rhombohedral PtSnHfSe₆ (R3) (-1.2% equibiaxial strain in (0001)) was studied in vdW-DF3-opt2, where its V/N equals 24.3 Å3/atom.

Hf3Nb5Ru4 (I4/mmm) (-1% uniaxial strain along [001]) was studied in r2SCAN+D3(BJ)-ATM+SOC, where its V/N equals 17.1 Å3/atom.